We ran r²SCAN on Mn substituting for Al at the Σ5 (310)[001] symmetric tilt grain boundary in CsCl-type RuAl (substituting for Al 0.9 Å from the boundary plane, one solute atom per 0.84 nm²) (remark: not checked against measurements) and found that its solute binding energy relative to a substitutional site in bulk RuAl, negative if bound is 0.26 eV.